According to r2SCAN, VS (Pnma) has a density of states within about 0.2 eV of the Fermi energy of 0.878 states/eV per atom. At the WC level, Ba2ScBiO6 (Fm-3m) shows a calculated smallest valence-to-conduction band gap at the same k-point of 2.003 eV. According to r2SCAN+SOC, In3GaP2Sb2 (Amm2) has an atomic volume of 28.7 Å^3/atom. At the r2SCAN+D3(BJ) level, RhZr8 (I4/mmm) (remark: doubtful) shows a density of states within about 0.2 eV of the Fermi energy of 1.304 states/eV per atom. According to PBEsol, Sn2Li4Ba2SeS5Te2 (Cm) has a mean first-shell distance at the Li site of 2.765 Å. At the HSE06 level, Co2O (Pnnm) shows a net magnetization of 1.46 μB per atom. At the MACE-MPA-0 (machine-learned potential) level, PtPd3CoCu5 (Pmm2) shows an atomic volume of 13.4 Å^3/atom. At the PET-OMAD-S (machine-learned potential) level, Al4P3Bi (I-42m) shows an atomic volume of 22.7 Å^3/atom. According to HSE06+D3(BJ), C8H6S2 (P2_1/c) has a B_0 of 10 GPa. According to mTASK, Cu3Au4Co (P3m1) has a net magnetization of 0.25 μB per atom. At the PBEsol level, C15 Al2Er (ε_biax = +2.4% in the (001) plane, all other strains zero) shows an avg. NN distance r_NN of 2.933 Å, a min. Er–1NN distance of 3.237 Å and a maximum distance from Er to its first-shell neighbors of 3.420 Å. At the r2SCAN level, NbInO4 (Cc) shows a total-energy difference E − E(ordered P2/c) of 61.95 meV atom⁻¹. According to r2SCAN, LaBiCu2O4 (P-3m1) has an atomic volume of 17.7 Å^3/atom. According to HISS, PrCsS2 (R-3m) has a net magnetization of 0.50 μB per atom. At the r2SCAN level, W2V (I4/mmm) shows an atomic volume of 15.0 Å^3/atom. At the HSE06 level, chalcopyrite GaAgSe2 (I-42d) (at p = 4 GPa) shows a calculated E_g of 1.60 eV. When GaAgSe2 (chalcopyrite, I-42d) at ambient pressure is measured, the band gap is 1.8 eV (298 K, direct).